Calculated properties

SevenNet-l3i5 (machine-learned potential) run on ordered Zr0.5Ti0.5SiO4 in P-4m2 finished: enthalpy of mixing ΔH_mix from the F-43m end members TiSiO4 and ZrSiO4 = 4.315 meV per atom